First-principles data

We ran a mean-field microkinetic model on r2SCAN+rVV10//rev-vdW-DF2 (worse than guessing on published processes) on three-step thermal ALD of PtSi (Pt(CH3)2(CO)2/SiCl4/H2) on the Si termination of PtSi(011) (axis convention b < a < c) (doses: 10 Pa for 2 s then 100 Pa for 10 s then 100 Pa for 10 s, with 5 s purges) (remark: this model missed its lab check; growth from the precursor alone may be false; the model has no sink for the precursor's carbon, so any that stays limits growth; saturation is unsure, as dense layers rebuild the surface; no growth of PtSi, with solid C favoured; that may be false, as this functional puts deposition too far uphill) and found that its net Pt deposition per ALD cycle at 100 °C is 0.00 atoms/nm², its net Si deposition per ALD cycle at 100 °C is 0.00 atoms/nm², its net Pt deposition per ALD cycle at 200 °C is 0.00 atoms/nm² and its net Si deposition per ALD cycle at 200 °C is 0.00 atoms/nm².